Calculated properties

ωB97X-D3(BJ) run on intermediate of the gas-phase addition MoO2(acac)2 + BH3 → MoH(O)(BH2O)(acac)2, singlet, with both the old and the new bonds; acac: acetylacetonate finished: entropy at 298 K and 1 bar relative to the separated reactants = -163.0 J/(mol K), Mo-B distance (additional bond between the two reactants) = 2.41 Å, Mo-B Mayer bond order (additional bond between the two reactants) = 0.27, total Hirshfeld charge on the first reactant's atoms = 0.17 e
HSE06 run on quartz (silica) in P3_221, trigonal, S_O–B_Si center, charge 0, spin 1/2, about C1 symmetry, nucleus: O with 2 Si at 1.61 Å, 3.19 Å from the atom with the most spin finished: isotropic ¹⁷O hyperfine coupling a = -6.23 MHz, axial ¹⁷O hyperfine coupling b (A∥ = a + 2b) = -1.89 MHz, quadrupole coupling eQVzz/h of ¹⁷O = -5.53 MHz, field-gradient asymmetry η = 0.17, net spin on the atom (in its Voronoi cell) = 0.015 electrons, net s spin on the atom (in its PAW sphere) = 0.001 electrons
HSE06-D3(BJ)//r²SCAN+rVV10 run on Ge(100)-(2×1), with one H on each dimer atom, etch step (*Ge)2(*GeH)Ge• + Cl2(g) → (*Ge)2(*GeH)GeCl + Cl(g) (the dangling bond taking Cl from Cl2), 1.28 nm² cell (remark: not checked against measurements; other bonds change too; without the halogen atom's spin-orbit coupling) finished: reaction energy (from the separated reactants to the separated products) = -1.20 eV, reaction energy (from the separated reactants to the adsorbed products, before desorption) = -2.80 eV
r²SCAN on HSE06 geometries run on periclase (magnesium oxide), Pt_Mg, charge -1, spin 1/2, about D4h symmetry, nucleus: O with 5 Mg at 1.89 to 2.08 Å, 2.45 Å from the atom with the most spin, mean of 2 alike finished: quadrupole coupling eQVzz/h of ¹⁷O = 1.02 MHz, net spin on the atom (in its Voronoi cell) = -0.020 electrons
rev-vdW-DF2 run on reaction Ru(Me-amd)2(CO)2* → Ru(CH3NC(CH3)NCH2)(Me-amd)(CO)2* + H* on Ru(0001) precovered with 5.0 CH3 per nm², 1.59 nm² cell, Me-amd: N,N'-dimethylacetamidinate (remark: this method missed its lab check on clean surfaces' barriers; any barrier to entering the layer is left out) finished: energy of the transition state relative to the gas-phase reactant = -1.55 eV
PBEsol ΔSCF on r²SCAN+rVV10 geometries run on bare (-111) surface of monoclinic HfO2, C atom (in C11H10Co2O5; bonded to O and Co, and to Hf of the surface) of the adsorbed product of the step CCTBA → CO* + C11H10Co2O5* (CCTBA dissociates at its Co-C bond), at a coverage of 0.76/nm² (remark: not checked against measurements; the product may have lower forms; less sure, as electrons probably drifted into a level that the hole pulls down) finished: core-level C 1s binding-energy shift (relative to C bonded to O and Co in gaseous CCTBA, a mean over 6 such atoms) = -0.92 eV
r2SCAN run on a-In–Ga–Zn–O with cation ratio In:Ga:Zn = 1:2:1, H atom (of a hydroxyl; nearest O at 0.985 and 1.76 Å; its O has Ga at 1.87 Å (which has 4 O), Zn at 2.10 Å (5 O)) at interstitial H (charge +1; as a hydroxyl; nearest metals Ga at 2.4 Å, Ga at 2.8 Å, Ga at 2.8 Å, Zn at 2.8 Å and Ga at 2.9 Å) (remark: such values missed their lab check, which had only other elements; a learned potential made the glass; includes a lasting rearrangement of the glass) finished: quadrupole coupling C_Q of ²H = 0.231 MHz, field-gradient asymmetry η = 0.06
DD-PBE0 on HSE06 geometries run on bixbyite In2O3 in Ia-3, Mg on In's site next to Ti on In's site, charge +1, spin 1/2, on the In site with 6 O at a mean 2.18 Å and the In site with 6 O at a mean 2.19 Å, about C1 symmetry, nucleus: Ti with 6 O at 1.93 to 2.06 Å, part of the defect, 1.93 Å from the atom with the most spin (remark: transition-metal guests' couplings missed their lab check; a lower, rearranged state exists; the orbital term is left out, and may be large) finished: axial ⁴⁷Ti hyperfine coupling b (A∥ = a + 2b) = -0.17 MHz